DFT results

| crystal | symmetry | case | method | remark | result | lab value |
|---|---|---|---|---|---|---|
| tetragonal PrCoB | P4/nmm, tetragonal | - | r2SCAN+rVV10 | - | volume per atom 17 Å³/atom | - |
| orthorhombic tricopper arsenide | Pmmn, orthorhombic | (001) facet, slab: large | RPBE | - | sulfur adsorption energy calculated with the RPBE functional -0.76 eV | - |
| tetragonal V20Si3C8P | P422, tetragonal | nonmagnetic calculation | r2SCAN | - | ΔH_f -0.6 eV/atom | - |
| orthorhombic ZnP | Pbca, orthorhombic | - | HSE06 | - | calculated E_g 1.4 eV | - |
| hexagonal Zr27AsTe26 | P-6m2, hexagonal | - | r2SCAN, from the elastic constants | - | compressional wave speed in the polycrystal 4.97 km/s; polycrystalline shear wave velocity v_s 2.90 km/s; elastic Debye temperature 324 K | - |
| defect chalcopyrite mercury gallium selenide | - | - | r2SCAN+rVV10 | - | shear elastic modulus 21 GPa; Young's modulus (Y) 55 GPa | - |
| monoclinic boron carbide | Cm, monoclinic | palladium interstitial | r2SCAN, against HSE06's band edges | - | position of the defect's donor level below E_CBM 2.94 eV; ionisation energy of the defect's deepest level with respect to the closer band edge 0.86 eV | - |
| double perovskite La2NiOsO6 | - | - | r2SCAN | - | volume per atom 12 Å³/atom | - |
| monoclinic Ta4BS5 | C2/m, monoclinic | - | r2SCAN | - | density 8.46 g/cm³; formation energy ΔE_cp relative to the most competing phases 18 meV atom⁻¹; cohesive energy (E_coh) 6.43 eV/atom; total DOS at the Fermi energy 0.20 per eV per atom | - |
| Ag16Mg8Ge7SiO32 | I-4 | (123) surface | r2SCAN | perhaps lowered by a distortion | surface energy σ 1.0 J m⁻² | - |
| cubic La3SnO | Pm-3m, cubic | - | r2SCAN+rVV10 | - | shear elastic modulus 39 GPa; Young's modulus (Y) 100 GPa | - |
| Pt5Cu4 | I4/mmm | - | r2SCAN | - | density 16.45 g/cm³; formation energy ΔE_cp relative to the most competing phases 55 meV atom⁻¹; cohesive energy (E_coh) 4.99 eV/atom; total DOS at the Fermi energy 0.55 per eV per atom | - |
| trigonal Ba3SrTa2O9 | P-3m1, trigonal | - | HSE06 | - | net spin moment 0.0 Bohr magnetons per atom | - |
| monoclinic LiSn2P3O10 | P21/c, monoclinic | silicon replacing phosphorus | r2SCAN, against HSE06's band edges | - | ionisation energy of the defect's deepest level with respect to the closer band edge 2.12 eV; depth of the impurity acceptor level above the top of the valence band 2.12 eV | - |
| orthorhombic Mg2GeSiN4 | Pmn21, orthorhombic | sodium interstitial | the study of a defect (r2SCAN, against HSE06's band edges, with one trapped carrier's self-interaction removed) | - | defect formation energy (DFE) with E_F at the center of the band gap, under defect-favoring growth conditions 3.20 eV; interstitial formation energy at mid-gap (elemental reference) 2.80 eV | - |
| rhombohedral MnCo5Al4 | R-3m, rhombohedral | (11-20) facet, slab: large | RPBE | - | hydrogen adsorption energy calculated with the RPBE functional -0.73 eV; sulfur adsorption energy calculated with the RPBE functional -2.12 eV; RPBE adsorption energy of H relative to that of S 1.39 eV | - |
| ilmenite-type zinc metatitanate | R-3, rhombohedral | - | DD-RSH-CAM with spin-orbit coupling | - | calculated E_g 5.9 eV | band gap 3.1 eV |
| monoclinic Ca3AsP | P21/c, monoclinic | - | r2SCAN+rVV10 | - | density 2.85 g/cm³; formation energy ΔE_cp relative to the most competing phases 36 meV atom⁻¹; cohesive energy (E_coh) 3.97 eV/atom | - |
| tetragonal Na2Sm2Ti3O10 | I4/mmm, tetragonal | (001) facet | the study of adsorption in HSE06 (starting from r2SCAN's structures) | - | energy of adsorption of OH from the Heyd–Scuseria–Ernzerhof (HSE06) functional 2.35 eV | - |
| hexagonal YRe2 | P63/mmc, hexagonal | nonmagnetic calculation | r2SCAN | - | density 13.75 g/cm³; cohesive energy (E_coh) 6.63 eV/atom; total DOS at the Fermi energy 0.71 per eV per atom | - |
| orthorhombic Dy2InTe | Cmcm, orthorhombic | - | r2SCAN | - | density 8.31 g/cm³; formation energy ΔE_cp relative to the most competing phases -25 meV atom⁻¹; total DOS at the Fermi energy 0.45 per eV per atom | - |
| orthorhombic yttrium dialuminide | Cmmm, orthorhombic | - | r2SCAN | - | density 3.80 g/cm³; formation energy ΔE_cp relative to the most competing phases 188 meV atom⁻¹; cohesive energy (E_coh) 4.16 eV/atom; total DOS at the Fermi energy 0.51 per eV per atom | YAl2 (Fd-3m): density 3.933 g/cm³ (X-ray density) |
| Ba3Sm2WO9 | Immm | - | r2SCAN | - | ΔH_f -3.1 eV/atom | - |
| Ba3Si2As4 | C2/c | - | r2SCAN+rVV10 | - | bulk modulus 43 GPa | - |
| RbSbClF3 | Pbca | - | r2SCAN | - | ΔH_f -2.4 eV/atom | - |
| Na2PdSe2 | Cmc21 | - | optB86b-vdW | - | net spin moment 0.0 Bohr magnetons per atom | - |
| tetragonal Sr24Ti7O36(CO4) | I-4m2, tetragonal | - | r2SCANh | - | net spin moment 0.0 Bohr magnetons per atom | - |
| rhombohedral NaTi4Te8 | R-3m, rhombohedral | - | r2SCAN+rVV10 | - | bulk modulus 22 GPa | - |
| tetragonal Cd3ZnSe4 | I-42m, tetragonal | - | HSE06 | - | calculated E_g 1.7 eV | - |
| rhombohedral PaNBr | R-3m, rhombohedral | - | optB86b-vdW | - | calculated E_g 0.3 eV | - |
| orthorhombic Ti2Zn3Al3 | Pmmm, orthorhombic | - | r2SCAN+rVV10 | - | elongation of the equilibrium crystal shape 1.04; degree of flatness of the equilibrium particle shape 1.023; percentage of total facet area from the dominant form in the equilibrium morphology 28 %; weighted surface energy of the Wulff shape 2.09 J m⁻²; formation energy E_f of 5 nm NPs -0.156 eV/atom; ECS sphericity 0.96 | - |
| pyrite-type zinc diselenide | Pa-3, cubic | (201) facet | r2SCAN | - | surface energy σ 0.3 J m⁻² | - |